Calculated properties

With r²SCAN, we obtain for Al₅CuAg₄ [P4/mmm] a volume of 15.8 Å³/atom.
Calculations on Au₃Cd₂Si [R3̄m] with PBEsol yield a ΔEf of -0.04 eV per atom.